Crystal & Symmetry & Theory & Result \\
\hline
tetragonal CeMn2Si2 (cerium manganese silicide) & I4/mmm, No. 139 & DFT (r2SCAN) & saturation magnetisation μ_0M_s 0.14 T; spin polarization at the Fermi level 21 % \\
hexagonal Y-Pt-Sn compound Y3Pt2Sn3 & P-62m, No. 189 & DFT (r2SCAN) & EFG tensor eigenvalue Vzz for Y 6.40 ×10²¹ V/m²; EFG asymmetry (Y) 0.52; EFG tensor eigenvalue Vzz for Sn -10.2 ×10²¹ V/m²; EFG asymmetry (Sn) 0.50 \\